crystal & space group & system & method & remark & result \\
\hline
OsFe3B4 & Pm & +1% biaxial strain in the (001) plane & DFT-PBE & - & density of states within about 0.2 eV of the Fermi energy 0.746 states/eV per atom; DOS spin polarization near E$_F$ -57.40 %; largest local spin magnetic moment μ$_{spin}$ 1.695 Bohr magnetons; strain energy 2.034 meV/atom; average in-plane normal stress (+ tensile, − compressive) 3.819 GPa \\
Fe$_7$Ru & P$\bar{6}$m2, No. 187 & P = 8 GPa & optB88-vdW & doubtful & density of states within about 0.2 eV of the Fermi energy 1.142 states/eV per atom \\
SrScIr$_4$ & F$\bar{4}$3m, No. 216 & (001) biaxial strain, ε = +1.5% & DFT-PBEsol & - & density of states within about 0.2 eV of the Fermi energy 0.873 states/eV per atom; strain energy 3.994 meV/atom; average in-plane normal stress (+ tensile, − compressive) 2.373 GPa \\
hafnium ditelluride (HfTe$_2$) & P$\bar{3}$m1, No. 164 & (0001) biaxial strain, ε = +1% & DFT (LDA) & - & density of states within about 0.2 eV of the Fermi energy 0.295 states/eV per atom; Fermi-surface average of v$_F$ 4.869 10⁵ m/s \\
NbMo & Cmmm, No. 65 & - & DFT (r2SCAN) & - & density of states within about 0.2 eV of the Fermi energy 0.617 states/eV per atom; Fermi-surface average of v$_F$ 7.692 10⁵ m/s \\
Ni$_3$Pd & Fm$\bar{3}$m, No. 225 & P = 2 GPa & DFT (r2SCAN) & - & density of states within about 0.2 eV of the Fermi energy 1.014 states/eV per atom; Fermi-surface average of v$_F$ 3.515 10⁵ m/s; DOS spin polarization near E$_F$ -74.35 %; largest local spin magnetic moment μ$_{spin}$ 0.786 Bohr magnetons \\
TaNb & Pm-3m & - & DFT-PBEsol & - & density of states within about 0.2 eV of the Fermi energy 1.404 states/eV per atom; Fermi-surface average of v$_F$ 5.715 10⁵ m/s; Hill shear modulus 55.04 GPa; polycrystalline Young's modulus (Hill) 151.1 GPa; single-crystal elastic constant C11 282.1 GPa; single-crystal elastic constant C12 156.1 GPa \\
Au4TiS4 & I-42m & - & PW91 & - & density of states within about 0.2 eV of the Fermi energy 0.045 states/eV per atom \\
KLaSn$_2$Se$_6$ & P4/mmm, No. 123 & - & DFT-PBEsol & - & density of states within about 0.2 eV of the Fermi energy 0.298 states/eV per atom \\
NiAuSn$_8$ & C222, No. 21 & - & DFT (r2SCAN) & - & density of states within about 0.2 eV of the Fermi energy 0.363 states/eV per atom \\
fluorite-type Al$_2$Cu & Fm$\bar{3}$m, No. 225 & (111) biaxial strain, ε = +1% & DFT-PBEsol & - & density of states within about 0.2 eV of the Fermi energy 0.283 states/eV per atom; Fermi-surface average of v$_F$ 11.32 10⁵ m/s; strain energy 1.825 meV/atom; average in-plane normal stress (+ tensile, − compressive) 2.075 GPa \\
SnSi$_4$C$_2$Ge$_3$ & Cm, No. 8 & (001) biaxial strain, ε = +1% & GFN1-xTB (tight binding) & - & density of states within about 0.2 eV of the Fermi energy 0.044 states/eV per atom; strain energy 1.869 meV/atom; average in-plane normal stress (+ tensile, − compressive) 1.674 GPa \\
Fe$_2$CoPd$_2$ & I4mm, No. 107 & at the lattice parameters of Fe$_2$CoNi$_2$ & DFT (r2SCAN) & - & density of states within about 0.2 eV of the Fermi energy 0.692 states/eV per atom; DOS spin polarization near E$_F$ -71.03 %; largest local spin magnetic moment μ$_{spin}$ 3.179 Bohr magnetons \\
ThSi & P63/mmc & started as wurtzite & DFT (r2SCAN) & - & density of states within about 0.2 eV of the Fermi energy 0.206 states/eV per atom; Fermi-surface average of v$_F$ 3.296 10⁵ m/s; relative total energy (Pnma phase taken as zero) 435.0 meV/atom \\
Sn$_5$C$_4$Ge & R3m, No. 160 & P = 5 GPa & DFT-PBEsol & - & density of states within about 0.2 eV of the Fermi energy 0.174 states/eV per atom \\
FeB-type hafnium monosilicide & - & - & DFT-PBEsol & - & density of states within about 0.2 eV of the Fermi energy 0.223 states/eV per atom \\
TiTaC$_2$ & R$\bar{3}$m, No. 166 & - & LAK & - & density of states within about 0.2 eV of the Fermi energy 0.271 states/eV per atom; Fermi-surface average of v$_F$ 7.495 10⁵ m/s \\
PbZnTe$_2$ & R$\bar{3}$m, No. 166 & P = 1 GPa & DFT (r2SCAN) & - & density of states within about 0.2 eV of the Fermi energy 0.119 states/eV per atom \\
LiRuIn$_2$ & Fm$\bar{3}$m, No. 225 & (110) biaxial strain, ε = +1.5% & WC & - & density of states within about 0.2 eV of the Fermi energy 0.502 states/eV per atom; Fermi-surface average of v$_F$ 6.351 10⁵ m/s \\
Fe2CoNi & P4/mmm & - & DFT-PBEsol & - & density of states within about 0.2 eV of the Fermi energy 1.179 states/eV per atom; Fermi-surface average of v$_F$ 2.328 10⁵ m/s; DOS spin polarization near E$_F$ -75.99 %; largest local spin magnetic moment μ$_{spin}$ 2.661 Bohr magnetons \\
Ba$_2$RuTaO$_6$ & Fm$\bar{3}$m, No. 225 & uniaxial [001] strain of +3% & WC & - & density of states within about 0.2 eV of the Fermi energy 0.366 states/eV per atom; DOS spin polarization near E$_F$ -71.07 %; largest local spin magnetic moment μ$_{spin}$ 0.628 Bohr magnetons \\
PbSiCSn & R3m, No. 160 & - & LAK & - & density of states within about 0.2 eV of the Fermi energy 0.246 states/eV per atom \\
RuNbO4 & Cmmm & - & DFT (r2SCAN) & - & density of states within about 0.2 eV of the Fermi energy 0.363 states/eV per atom; DOS spin polarization near E$_F$ -68.52 %; largest local spin magnetic moment μ$_{spin}$ 0.989 Bohr magnetons \\
ditantalum boride (Ta$_2$B) & I4/mcm, No. 140 & - & DFT (r2SCAN) & - & density of states within about 0.2 eV of the Fermi energy 0.428 states/eV per atom \\